First-principles data

α-quartz O2Si, Be-for-Si substitution, net spin 1 μB at charge +1 and 0 μB at charge 0
functional: DFT (r2SCAN)
remark: the same atoms are lower as another defect; the spin is unsure; from an extrapolated curve; such values missed their lab check
relaxation energy (charge +1, from the geometry of charge 0): 0.85 eV
Huang Rhys factor (charge +1, from the geometry of charge 0): 23

amorphous phase of In-Ga-Zn-O with 1:3:2 cation stoichiometry, Ga atom (bonded to 4 O; 2.47 Å from the defect) at an O vacancy holding two H (charge +2; as one H on metal and a hydroxyl; the missing O was bonded to 2 In and 1 Ga; nearest metals Ga at 1.9 Å, In at 2.1 Å, In at 2.2 Å, Ga at 3.2 Å and Ga at 3.2 Å)
functional: DFT (r2SCAN)
remark: not checked against measurements; a learned potential made the glass; without the cell's charged background, about 0.2 eV higher per unit of positive charge; with the core hole its sign may differ
initial-state Ga 1s binding-energy shift (relative to its element's mean in the defect-free film): 0.33 eV
initial-state Ga 1s binding-energy shift (relative to the same atom without the defect): 0.40 eV